Simulation summary

Task: estimate the PBE result for orthorhombic TaNbGa<sub>6</sub> (110) (Cmme) (9.2 Å thin film).
Answer: work function 4.25 eV

Task: estimate the PBEsol result for orthorhombic PbHfS<sub>3</sub> (010) (Pnma) (7.6 Å thin film).
Answer: electron affinity 4.49 eV

Task: estimate the PBE+D3(BJ) result for the (110) surface of zinc-blende AlAs (F-43m) (4.1 Å film).
Answer: surface energy 0.80 J/m2

Task: estimate the PBEsol result for an ultrathin sheet of Ta<sub>2</sub>Sn<sub>2</sub>Se<sub>7</sub>S.
Answer: calculated band gap 0.00 eV